Task: estimate the LAK on r2SCAN geometries result for an O atom (bonded to 1 Ga and 2 Zn; 2.86 Å from the defect) at an O vacancy holding one H (charge +1; as H on metal; the missing O was bonded to 3 Ga; nearest metals Ga at 1.6 Å, Ga at 2.7 Å, Ga at 3.2 Å, Ga at 3.4 Å and Zn at 3.4 Å) in amorphous gallium-zinc oxide (2:1 Ga:Zn) (remark: such values missed their lab check; a learned potential made the glass; the sign means little, as η is near 1).
Answer: ¹⁷O quadrupole coupling C_Q (eQV_zz/h) 4.59 MHz

Task: estimate the DFT-r2SCAN result for an O atom (neighbours Ga at 1.79 Å (which has 3 O), Ga at 1.87 Å (4 O), Zn at 2.01 Å (4 O); 3.62 Å from the defect) at an O vacancy (charge +2; the missing O was bonded to 1 In, 1 Ga and 1 Zn; nearest metals In at 2.1 Å, Zn at 2.3 Å, Ga at 2.6 Å, Ga at 3.7 Å and Ga at 3.9 Å) in a-InGaZnO (In:Ga:Zn = 1:2:1) (remark: such values missed their lab check; a learned potential made the glass).
Answer: ¹⁷O quadrupole coupling C_Q (eQV_zz/h) 5.58 MHz and asymmetry η_Q of the quadrupole coupling tensor 0.77

Q: What does HSE06 on r2SCAN geometries give for an O atom (neighbours In at 2.11 Å (which has 5 O), In at 2.14 Å (5 O), In at 2.20 Å (5 O); 3.22 Å from the defect) at an O vacancy (charge +2; the missing O was bonded to 3 In; nearest metals In at 2.3 Å, In at 2.5 Å, In at 3.0 Å, In at 3.6 Å and In at 3.7 Å) in amorphous indium-zinc oxide (5:1 In:Zn) (remark: such values missed their lab check; a learned potential made the glass; includes a lasting rearrangement of the glass; the sign means little, as η is near 1)?
A: The ¹⁷O quadrupole coupling C_Q (eQV_zz/h) is 4.57 MHz and the asymmetry η_Q of the quadrupole coupling tensor is 0.88.

Task: estimate the HSE06 on r2SCAN geometries result for an O atom (bonded to 3 In and 1 Zn; 3.70 Å from the defect) at interstitial H (charge -1; as a hydroxyl; nearest metals In at 2.4 Å, In at 2.5 Å, In at 2.6 Å, Zn at 2.6 Å and In at 2.9 Å) in amorphous indium-zinc oxide (2:1 In:Zn) (remark: such values missed their lab check; a learned potential made the glass; the structure isn't a minimum in HSE06; it may ionize in a larger cell; metals trap two of the electrons, and in HSE06 such forms are almost never as stable as charge +1; includes a lasting rearrangement of the glass; the sign means little, as η is near 1).
Answer: ¹⁷O quadrupole coupling C_Q (eQV_zz/h) -2.35 MHz

Q: What does LAK on r2SCAN geometries give for an O atom (bonded to 1 Ga and 3 Zn; to 4 Zn without the defect; 3.80 Å from the defect) at interstitial H (charge -1; as a hydroxyl; nearest metals Ga at 2.4 Å, Ga at 2.6 Å, Zn at 2.6 Å, Zn at 2.8 Å and Zn at 3.0 Å) in amorphous gallium-zinc oxide (1:2 Ga:Zn) (remark: such values missed their lab check; a learned potential made the glass; metals trap two of the electrons, and in HSE06 such forms are almost never as stable as charge +1)?
A: The ¹⁷O quadrupole coupling C_Q (eQV_zz/h) is -1.75 MHz.

Task: estimate the HSE06 on r2SCAN geometries result for an O atom (neighbours Zn at 1.91 Å (which has 4 O), Zn at 1.96 Å (4 O), Zn at 2.02 Å (4 O), Zn at 2.02 Å (3 O); 2.6 Å from the defect) at an O vacancy holding one H (charge -1; as H on metal; the missing O was bonded to 4 Zn; nearest metals Zn at 1.7 Å, Zn at 1.8 Å, Zn at 1.9 Å, Zn at 2.1 Å and Zn at 3.2 Å) in amorphous indium-zinc oxide (1:5 In:Zn) (remark: such values missed their lab check; a learned potential made the glass; it may ionize in a larger cell; metals trap two of the electrons, and in HSE06 such forms are almost never as stable as charge +1; the sign means little, as η is near 1).
Answer: ¹⁷O quadrupole coupling C_Q (eQV_zz/h) -2.45 MHz and asymmetry η_Q of the quadrupole coupling tensor 0.99

Task: estimate the LAK on r2SCAN geometries result for an O atom (bonded to 2 Ga and 1 Zn at 1.83 to 2.05 Å) (the lower in coupling of 2 such) in amorphous gallium-zinc oxide (1:1 Ga:Zn) (defect-free, quenched sample 5) (remark: such values missed their lab check; a learned potential made the glass).
Answer: ¹⁷O quadrupole coupling C_Q (eQV_zz/h) 5.44 MHz

Task: estimate the DFT-r2SCAN result for an O atom (bonded to 3 Ga; 3.84 Å from the defect) at interstitial H (charge +1; as a hydroxyl; nearest metals Ga at 2.3 Å, Zn at 2.4 Å, Zn at 2.8 Å, Ga at 3.0 Å and Ga at 3.3 Å) in amorphous gallium-zinc oxide (5:1 Ga:Zn) (remark: such values missed their lab check; a learned potential made the glass).
Answer: ¹⁷O quadrupole coupling C_Q (eQV_zz/h) 5.75 MHz and asymmetry η_Q of the quadrupole coupling tensor 0.26

Task: estimate the HSE06 on r2SCAN geometries result for an O atom (bonded to 3 Ga; 2.89 Å from the defect) at an O vacancy (charge 0; the missing O was bonded to 3 Ga; nearest metals Ga at 1.5 Å, In at 2.2 Å, Ga at 2.8 Å, Ga at 2.9 Å and Ga at 3.4 Å) in amorphous indium-gallium oxide (1:2 In:Ga) (remark: such values missed their lab check; a learned potential made the glass).
Answer: ¹⁷O quadrupole coupling C_Q (eQV_zz/h) 5.47 MHz

Task: estimate the LAK on r2SCAN geometries result for an O atom (bonded to 4 In; to 3 In without the defect; 2.50 Å from the defect) at an O vacancy holding one H (charge -1; as H on metal; the missing O was bonded to 4 In; nearest metals In at 2.0 Å, In at 2.3 Å, In at 2.3 Å, In at 2.3 Å and In at 3.6 Å) in amorphous In-Ga oxide (In:Ga = 3:1) (remark: such values missed their lab check; a learned potential made the glass; it may ionize in a larger cell; metals trap two of the electrons, and in HSE06 such forms are almost never as stable as charge +1).
Answer: ¹⁷O quadrupole coupling C_Q (eQV_zz/h) -1.89 MHz

Q: What does r2SCAN with semicore states give for an O atom (bonded to 1 Ga and 3 Zn at 1.85 to 2.09 Å) in amorphous Ga-Zn oxide (Ga:Zn = 1:5) (defect-free, quenched sample 5) (remark: such values missed their lab check; a learned potential made the glass; the sign means little, as η is near 1)?
A: The ¹⁷O quadrupole coupling C_Q (eQV_zz/h) is 2.79 MHz.

Q: What does HSE06 on r2SCAN geometries give for an O atom (bonded to 4 In; 3.70 Å from the defect) at interstitial H (charge +1; as a hydroxyl; nearest metals Zn at 2.4 Å, Ga at 2.5 Å, In at 2.6 Å, In at 2.8 Å and In at 2.9 Å) in amorphous In-Ga-Zn oxide (In:Ga:Zn = 4:1:1) (remark: such values missed their lab check; a learned potential made the glass)?
A: The ¹⁷O quadrupole coupling C_Q (eQV_zz/h) is -2.50 MHz.

Task: estimate the DFT-r2SCAN result for an O atom (bonded to 2 In, 1 Ga and 1 Zn; 3.14 Å from the defect) at interstitial H (charge -1; as a hydroxyl; nearest metals Zn at 2.4 Å, Zn at 2.5 Å, Ga at 2.9 Å, Ga at 3.2 Å and In at 3.3 Å) in amorphous In-Ga-Zn oxide (In:Ga:Zn = 3:1:2) (remark: such values missed their lab check; a learned potential made the glass; it may ionize in a larger cell; metals trap two of the electrons, and in HSE06 such forms are almost never as stable as charge +1; includes a lasting rearrangement of the glass).
Answer: ¹⁷O quadrupole coupling C_Q (eQV_zz/h) -2.43 MHz and asymmetry η_Q of the quadrupole coupling tensor 0.72

Q: What does LAK on r2SCAN geometries give for an O atom (bonded to 1 In and 2 Zn; to 2 In and 2 Zn without the defect; 3.98 Å from the defect) at interstitial H (charge -1; as a hydroxyl; nearest metals Zn at 2.6 Å, Zn at 2.7 Å, In at 3.0 Å, Ga at 3.5 Å and In at 3.8 Å) in reduced-density amorphous InGaZnO₄ (ρ = 4.75 g cm⁻³) (remark: such values missed their lab check; a learned potential made the glass; the structure isn't a minimum in HSE06; metals trap two of the electrons, and in HSE06 such forms are almost never as stable as charge +1; includes a lasting rearrangement of the glass)?
A: The ¹⁷O quadrupole coupling C_Q (eQV_zz/h) is -3.14 MHz.

Task: estimate the DFT-r2SCAN result for an O atom (bonded to 1 In, 1 Ga and 1 Zn; 2.98 Å from the defect) at an O vacancy with one H 2.1 Å away (charge -1; as H on metal; the missing O was bonded to 1 Ga and 3 Zn; the metals nearest to the vacant site are Ga at 1.5 Å, Zn at 1.7 Å, Zn at 1.8 Å, Zn at 2.0 Å and Zn at 3.3 Å) in amorphous In-Ga-Zn oxide (In:Ga:Zn = 1:1:2) (remark: such values missed their lab check; a learned potential made the glass; it may ionize in a larger cell; metals trap two of the electrons, and in HSE06 such forms are almost never as stable as charge +1).
Answer: ¹⁷O quadrupole coupling C_Q (eQV_zz/h) 4.49 MHz and asymmetry η_Q of the quadrupole coupling tensor 0.39

Task: estimate the LAK on r2SCAN geometries result for an O atom (bonded to 3 In and 1 Ga; 3.12 Å from the defect) at an O vacancy holding one H (charge -1; as H on metal; the missing O was bonded to 3 In and 1 Zn; nearest metals In at 1.8 Å, In at 2.1 Å, Zn at 2.2 Å, In at 2.3 Å and Ga at 3.2 Å) in a-InGaZnO (In:Ga:Zn = 2:1:1) (remark: such values missed their lab check; a learned potential made the glass; it may ionize in a larger cell; metals trap two of the electrons, and in HSE06 such forms are almost never as stable as charge +1).
Answer: ¹⁷O quadrupole coupling C_Q (eQV_zz/h) 1.98 MHz

Task: estimate the DFT-r2SCAN result for an O atom (bonded to 2 In and 1 Ga; 3.03 Å from the defect) at an O vacancy holding one H (charge +1; as H on metal; the missing O was bonded to 2 In and 2 Ga; nearest metals Ga at 2.1 Å, In at 2.2 Å, Ga at 2.4 Å, In at 2.9 Å and In at 3.4 Å) in amorphous indium-gallium oxide (1:1 In:Ga) (remark: such values missed their lab check; a learned potential made the glass; the structure isn't a minimum in HSE06).
Answer: ¹⁷O quadrupole coupling C_Q (eQV_zz/h) 6.41 MHz and asymmetry η_Q of the quadrupole coupling tensor 0.15

Task: estimate the DFT-r2SCAN result for an O atom (bonded to 2 Ga and 1 Zn; 3.03 Å from the defect) at an O vacancy with one H 6.0 Å away (charge -1; as H on metal; the missing O was bonded to 1 In and 2 Ga; the metals nearest to the vacant site are In at 2.0 Å, Zn at 2.3 Å, Ga at 2.5 Å, Ga at 3.0 Å and In at 3.1 Å) in a-InGaZnO (In:Ga:Zn = 2:3:1) (remark: such values missed their lab check; a learned potential made the glass; it may ionize in a larger cell; metals trap two of the electrons, and in HSE06 such forms are almost never as stable as charge +1).
Answer: ¹⁷O quadrupole coupling C_Q (eQV_zz/h) 4.77 MHz and asymmetry η_Q of the quadrupole coupling tensor 0.19

Task: estimate the r2SCAN with semicore states result for an O atom (bonded to 2 Ga and 1 Zn at 1.81 to 1.94 Å) (the lower in coupling of 2 such) in a-InGaZnO (In:Ga:Zn = 1:4:1) (defect-free, quenched sample 4) (remark: such values missed their lab check; a learned potential made the glass).
Answer: ¹⁷O quadrupole coupling C_Q (eQV_zz/h) 4.86 MHz

Task: estimate the r2SCAN with semicore states result for an O atom (bonded to 2 In, 1 Ga and 1 Zn at 1.88 to 2.44 Å) in a-InGaZnO (In:Ga:Zn = 3:2:1) (defect-free, quenched sample 5) (remark: such values missed their lab check; a learned potential made the glass).
Answer: ¹⁷O quadrupole coupling C_Q (eQV_zz/h) -3.46 MHz

Task: estimate the HSE06 on r2SCAN geometries result for an O atom (bonded to 1 In, 1 Ga and 2 Zn; 2.85 Å from the defect) at an O vacancy holding two H (charge +2; as one H on metal and a hydroxyl; the missing O was bonded to 1 Ga and 3 Zn; nearest metals Zn at 1.8 Å, Zn at 1.9 Å, Ga at 2.2 Å, Zn at 2.9 Å and Ga at 3.3 Å) in a-InGaZnO (In:Ga:Zn = 1:3:2) (remark: such values missed their lab check; a learned potential made the glass).
Answer: ¹⁷O quadrupole coupling C_Q (eQV_zz/h) -1.56 MHz

Q: What does HSE06 on r2SCAN geometries give for an O atom (bonded to 1 In and 2 Ga; 3.19 Å from the defect) at an O vacancy holding one H (charge -1; as H on metal; the missing O was bonded to 1 In and 2 Ga; nearest metals Ga at 1.4 Å, Ga at 1.6 Å, In at 2.4 Å, Ga at 2.8 Å and Ga at 3.4 Å) in amorphous indium-gallium oxide (1:5 In:Ga) (remark: such values missed their lab check; a learned potential made the glass; metals trap two of the electrons, and in HSE06 such forms are almost never as stable as charge +1)?
A: The ¹⁷O quadrupole coupling C_Q (eQV_zz/h) is 6.00 MHz.

Task: estimate the DFT-r2SCAN result for an O atom (bonded to 1 In and 3 Zn; 3.67 Å from the defect) at interstitial H (charge -1; as H on metal; nearest metals In at 1.8 Å, Zn at 2.5 Å, Zn at 2.6 Å, Zn at 2.7 Å and Zn at 3.2 Å) in amorphous indium-zinc oxide (1:3 In:Zn) (remark: such values missed their lab check; a learned potential made the glass; usually not the lowest form at this charge; the sign means little, as η is near 1).
Answer: ¹⁷O quadrupole coupling C_Q (eQV_zz/h) -1.54 MHz and asymmetry η_Q of the quadrupole coupling tensor 0.91

Task: estimate the DFT-r2SCAN result for an O atom (bonded to 4 Zn; 3.06 Å from the defect) at an O vacancy holding one H (charge -1; as H on metal; the missing O was bonded to 1 In, 1 Ga and 2 Zn; nearest metals Zn at 1.5 Å, Ga at 1.7 Å, Zn at 2.0 Å, In at 2.6 Å and Ga at 3.5 Å) in amorphous In-Ga-Zn oxide (In:Ga:Zn = 1:3:6) (remark: such values missed their lab check; a learned potential made the glass; metals trap two of the electrons, and in HSE06 such forms are almost never as stable as charge +1).
Answer: ¹⁷O quadrupole coupling C_Q (eQV_zz/h) -0.85 MHz and asymmetry η_Q of the quadrupole coupling tensor 0.76